Computed values

| Compound | Case | Method | Remark | W 4f7/2 core-electron binding energy (CEBE) from EF on a scale anchored to one measured line [eV] | ΔBE(W 4f7/2) vs. the substrate peak [eV] |
|---|---|---|---|---|---|
| bare W(110) | surface W atom (bonded to 10 W, and to Xe of the adsorbate; level with the adsorbate-free surface's top heavy atom) beside reacted XeF2 (split into Xe (on W) and 2 × F (on W)), coverage 0.88 per nm² | PBEsol ΔSCF on r²SCAN+rVV10 geometries | its lab check passed, but had no case like this; other products may be lower | 31.15 | -0.24 |